cubic Pb2NbZrO6 (Fm-3m), +0.5% strain applied along the [110] axis
functional: PET-OMAD-S (machine-learned potential)
energy difference ΔE with respect to the unstrained lattice: 0.127 meV per atom
σ_uniaxial (tensile > 0): 0.570 GPa

orthorhombic Zr2NbRu3Si3 (Amm2), -1% strain applied along the [010] axis
functional: PET-OMAD-S (machine-learned potential)
energy difference ΔE with respect to the unstrained lattice: 0.976 meV per atom
σ_uniaxial (tensile > 0): -2.192 GPa

orthorhombic TiGeSi (Fdd2), (001) plane strained biaxially by +0.8%
functional: PET-OMat-S (machine-learned potential)
energy difference ΔE with respect to the unstrained lattice: 2.053 meV per atom
direction-averaged in-plane stress σ_ip (positive for tension): 2.660 GPa

Mg2Zn3O5 (Imm2), +1% biaxial strain in the (010) plane
functional: MACE-MPA-0+D3(BJ) (machine-learned potential)
energy difference ΔE with respect to the unstrained lattice: 1.676 meV per atom
direction-averaged in-plane stress σ_ip (positive for tension): 2.218 GPa

rhombohedral Mg2SnGeO6 (R3), +1.6% strain along the [1-100] axis, no transverse cell relaxation
functional: rigid-ion Morse (force field)
energy difference ΔE with respect to the unstrained lattice: 2.717 meV per atom
σ_uniaxial (tensile > 0): 4.991 GPa

monoclinic CuInW2O8 (C2/c), +1% biaxial (001) strain at constant perpendicular cell length
functional: AM05
energy difference ΔE with respect to the unstrained lattice: 1.881 meV per atom
direction-averaged in-plane stress σ_ip (positive for tension): 2.458 GPa

monoclinic In2Ga3Al3N8 (Pm), -1.5% biaxial (001) strain at constant perpendicular cell length
functional: PET-OMAD-S (machine-learned potential)
energy difference ΔE with respect to the unstrained lattice: 7.038 meV per atom
direction-averaged in-plane stress σ_ip (positive for tension): -6.486 GPa

β-FeB, (001) plane strained biaxially by -2%
functional: PBE
remark: doubtful
energy difference ΔE with respect to the unstrained lattice: 10.36 meV per atom